B4 ZnO, Mo(Zn) defect, charge +2, spin 1, about C3v symmetry, nucleus: Zn with 4 O at 1.92 to 2.13 Å, 3.05 Å from the atom with the most spin, mean of 3 alike / PBEsol on HSE06 geometries (remark: the isotropic part lacks core polarization) / isotropic hyperfine coupling constant of ⁶⁷Zn 15.8 MHz / b(⁶⁷Zn) (hyperfine convention A∥ = a + 2b) 0.26 MHz
diamond cubic Si (Fd-3m), Zn on Si's site next to interstitial Cr, charge -1, spin 5/2, about C3v symmetry, nucleus: Zn with 4 Si at 2.28 to 2.45 Å and 1 Cr at 2.48 Å, part of the defect, 2.48 Å from the atom with the most spin / PBEsol on HSE06 geometries (remark: the isotropic part lacks core polarization) / isotropic hyperfine coupling constant of ⁶⁷Zn 0.84 MHz / b(⁶⁷Zn) (hyperfine convention A∥ = a + 2b) -0.11 MHz